Computed values

According to HSE06 (partly with r2SCAN force constants) + T-matrix and Boltzmann transport, a hydrogen interstitial defect in zinc-blende AlP (charge state -1, free-carrier scattering neglected, defect concentration 1 × 10²⁰ cm⁻³) (remark: the same calculation in r2SCAN missed its lab check on dopants that give free carriers; the defect's scattering is probably a little low; rough, as an atom is too loosely held to be harmonic) has a lattice thermal conductivity κL at 300 K with the defect modeled as a massless force-constant perturbation of 45.2 W/mK.

At the r2SCAN level, an O atom (bonded to 2 Ga and 1 Zn; to 3 Ga and 1 Zn without the defect; 2.59 Å from the defect) at an O vacancy (charge +2; the missing O was bonded to 2 Ga and 1 Zn; nearest metals Ga at 2.1 Å, Zn at 2.1 Å, Ga at 2.5 Å, Zn at 2.8 Å and Ga at 3.1 Å) in a-Ga-Zn-O (cation ratio Ga:Zn = 2:1) (remark: such values missed their lab check; a learned potential made the glass; includes a lasting rearrangement of the glass) shows a NQCC C_Q for ¹⁷O of 5.65 MHz and an electric field gradient asymmetry parameter of 0.18.